DFT results

With r2SCAN+rVV10 on rescaled rev-vdW-DF2 geometries, we obtain for one H atom in Ir(111) (substitutional site, top surface layer) (H sits at the side of the vacancy, whose formation is included) (remark: the same calculation in rev-vdW-DF2 missed its lab check on pure metals) a substitution energy (H taken from gaseous ½ H2, Ir returned to solid Ir) of 1.04 eV and a segregation energy (from the like site 4.4 Å deep, negative if this site is favored) of -1.03 eV.